r2SCAN predicts that the (1 1 -1) facet of EuY17Ga5SiO36 (space group Cm, no. 8) has a surface energy of 1.07 J/m2.
r2SCAN predicts that the (1 0 0) facet of KNiCr4S8 (space group C2/m, no. 12) has a surface energy of 0.64 J/m2.
r2SCAN predicts that the (1 0 0) facet of YAgTe2 (space group P-42_1m, no. 113) has a surface energy of 0.45 J/m2.
r2SCAN predicts that the (3 1 1) facet of Cs3Ge13Si4 (space group Fd-3m, no. 227) (remark: perhaps lowered by a distortion) has a surface energy of 0.34 J/m2.
r2SCAN gives the (1 0 1) facet of Ta3Ru8Al5 (space group I4/mmm, no. 139) a surface energy of 2.95 J/m2.
r²SCAN+rVV10 gives the (3 1 0) facet of Al4BiSb3 (space group P-43m, no. 215) a surface energy of 0.81 J/m2.
r²SCAN+rVV10 predicts that the (2 1 -1) facet of ordered Hf0.25Ti0.75O2 (space group P2/c, no. 13) has a surface energy of 1.45 J/m2.
PBEsol predicts that the (10-14) facet of Sc3WRe5 (space group R-3m, no. 166) has a surface energy of 2.94 J/m2.
r²SCAN+rVV10 predicts that the (1 1 1) facet of MgInGaS4 (space group P4_122, no. 91) has a surface energy of 0.71 J/m2.
r2SCAN gives the (0 1 0) facet of η2-CuAl a surface energy of 1.40 J/m2.
r2SCAN gives the (0001) facet of NiSi3 (space group R-3m, no. 166) (without spin polarization) a surface energy of 1.37 J/m2.
r2SCAN predicts that the (001) surface of InAl4N5 (space group P21) has a surface energy of 2.20 J/m2.
r2SCAN gives the (111) surface of Sc2RuPt (space group Fm-3m) a surface energy of 2.09 J/m2.
r2SCAN predicts that the (1 1 6) facet of Nd2CoO4 (space group I4/mmm, no. 139) has a surface energy of 1.05 J/m2.
r²SCAN+rVV10 gives the (0 0 1) facet of RhIn2Ga (space group P4_2/mnm, no. 136) a surface energy of 1.15 J/m2.
r2SCAN gives the (0 1 0) facet of NaSn2I5 (space group Cmcm, no. 63) a surface energy of 0.09 J/m2.